First-principles data

DFT-PBE predicts that Ga substituting for Si (site 2 of 3) in SnSiGe2 [P3m1] (1 in 9) has a unit-cell parameter a of 4.186 Å, a lattice constant c of 20.48 Å, an average distance from the dopant site to its 4 nearest neighbors of 2.534 Å and a change in average atomic volume of 0.171 %.

SCAN gives a (100) film of TaAs (about 9 Å thick, with P for the outermost As) a work function of 4.80 eV.